First-principles data

[PBEsol] Cu₂NiO₄Sn (P2/m, monoclinic), spins up-down-up-down: mean distance to the closest neighbouring atom = 1.881 Å
[rVV10] NiSe₂ (P-3m1, trigonal): density of states within about 0.2 eV of the Fermi energy = 0.511 states/eV per atom, Fermi-surface average of vF = 4.538 10⁵ m/s, total energy with respect to the pyrite-type structure = -47.26 meV per atom
[r2SCAN+D4] Au2I4BrCl (Pm) (remark: doubtful: it includes the strain energy of another functional's geometry): E_form = -0.24 eV/atom
[PET-OMat-S (machine-learned potential)] Y4Sb3Se (Pmm2): lowest optical-branch frequency at the BZ center (negative for an imaginary mode) = 59.60 cm-1
[mTASK] OII-HfO₂, +1.5% biaxial strain in the (001) plane: directionally averaged hole effective mass (harmonic mean) = 1.127 m₀
[HSE06] ordered Mg₀.₅Hg₀.₅Te (Pmn2₁, orthorhombic), -0.75% uniaxial strain along [010]: cell volume per atom = 34.4 Å3/atom
[PBEsol] RhNi4 (I4/mmm) (remark: doubtful): magneto-crystalline anisotropy energy per atom (positive values indicate an easy axis) = 0.012 meV per atom, magnetocrystalline anisotropy energy per unit volume (positive values favor an easy axis) = 0.174 MJ/m³
[PET-MAD-S 1.6 (machine-learned potential)] LaMg₂O₆Ta (R-3, rhombohedral), at 7.5 GPa: cell volume per atom = 12.3 Å3/atom
[SCAN+rVV10] IrLiSiTi (F-43m, cubic): cell volume per atom = 12.9 Å3/atom
[PBEsol] CoFeNiV (Pmmm, orthorhombic), on the lattice of VFeCoAg (remark: doubtful): density of states within about 0.2 eV of the Fermi energy = 0.645 states/eV per atom, Fermi-surface average of vF = 2.641 10⁵ m/s, degree of spin polarisation around EF = -84.44 %, largest atomic spin magnetic moment = 2.093 μB, magneto-crystalline anisotropy energy per atom (positive values indicate an easy axis) = -0.008 meV per atom, magnetocrystalline anisotropy energy per unit volume (positive values favor an easy axis) = -0.105 MJ/m³
[optB88-vdW] Mo4AlGeC2 (P-6m2), +2.4% biaxial strain in the (10-10) plane: density of states within about 0.2 eV of the Fermi energy = 0.614 states/eV per atom
[rVV10] C₁₄H₄Se₁₂ (P2₁, monoclinic) (remark: doubtful: two programs disagree under rVV10): electron band mass = 3.43 m₀